First-principles data

We ran DFT (r2SCAN) on In5Se in P4/mmm and found that its energy of formation is -0.10 eV per atom.
We ran DFT (r2SCAN) on CaPd2O4 in I41/a and found that its energy of formation is -1.31 eV per atom.
When Mg17InAl11 in Cm is calculated with DFT (r2SCAN), the energy of formation is -0.02 eV per atom.
When Cu3Au2 in Immm is calculated with DFT (r2SCAN), the energy of formation is -0.01 eV per atom.
We ran r2SCAN+rVV10 on C13H9Cu2IN4 in P21/m and found that its energy of formation is 0.04 eV per atom.
We ran DFT (r2SCAN) on Cu3Se2S in Cmcm and found that its energy of formation is -0.24 eV per atom.
When BS2F3 in C2/c is calculated with r2SCAN+rVV10, the energy of formation is -1.95 eV per atom.
We ran DFT (r2SCAN) on K2NaIrO4 in I-4 and found that its energy of formation is -1.33 eV per atom.
We ran DFT (r2SCAN) on NiCuSn4 in P4/mmm and found that its energy of formation is -0.01 eV per atom.
When Sr2MgAu3Al4 in P-4m2 is calculated with DFT (r2SCAN), the energy of formation is -0.57 eV per atom.
When Hf3Ni4Sb4 in I-42m is calculated with DFT (r2SCAN), the energy of formation is -0.67 eV per atom.
We ran DFT (r2SCAN) on Y2MnRu3 in P63/mmc and found that its energy of formation is -0.31 eV per atom.
We ran r2SCAN+rVV10 on LiTlPb2Br6 in R3 and found that its energy of formation is -1.11 eV per atom.
We ran r2SCAN+rVV10 on BaCaAsH in P63mc and found that its energy of formation is -1.10 eV per atom.
When TiTaFe2 in P4/mmm is calculated with DFT (r2SCAN), the energy of formation is -0.14 eV per atom.
We ran DFT (r2SCAN) on Ag6Al5 in Cm and found that its energy of formation is -0.01 eV per atom.
When LaY2Se3 in Immm is calculated with r2SCAN+rVV10, the energy of formation is -2.11 eV per atom.
When Cs2PdCl2F4 in I4/mmm is calculated with DFT (r2SCAN), the energy of formation is -2.04 eV per atom.
When Cs3Hg2MnCl9 in R-3m is calculated with r2SCAN+U+rVV10, the energy of formation is -1.60 eV per atom.
We ran DFT (r2SCAN) on CsCuZnF6 in P312 and found that its energy of formation is -2.33 eV per atom.
When BaAu4Al4 in I4/m is calculated with DFT (r2SCAN), the energy of formation is -0.64 eV per atom.
We ran DFT (r2SCAN) on Cu3SeCl2 in Cc and found that its energy of formation is -0.43 eV per atom.
When BaLaCuSe3 in Pnma is calculated with r2SCAN+rVV10, the energy of formation is -1.88 eV per atom.
We ran DFT (r2SCAN) on K3CePa2O9 in P-3m1 and found that its energy of formation is -3.09 eV per atom.
When CrSeS in R3m is calculated with r2SCAN+rVV10, the energy of formation is -0.70 eV per atom.
We ran r2SCAN+U on bastnaesite cerium(III) carbonate fluoride and found that its energy of formation is -3.00 eV per atom.
When RaCoOsO6 in P312 is calculated with r2SCAN+U, the energy of formation is -1.68 eV per atom.
We ran r2SCAN+rVV10 on Na4MgBr6 in Cc and found that its energy of formation is -1.68 eV per atom.
We ran DFT (r2SCAN) on La3Ag2Si4 in C2/m and found that its energy of formation is -0.70 eV per atom.
We ran DFT (r2SCAN) on Mg12InGa3 in P4/mmm and found that its energy of formation is -0.09 eV per atom.
When HfZrIn2 in Cmmm is calculated with DFT (r2SCAN), the energy of formation is -0.35 eV per atom.
We ran DFT (r2SCAN) on V2Cr2Al in R-3m and found that its energy of formation is -0.10 eV per atom.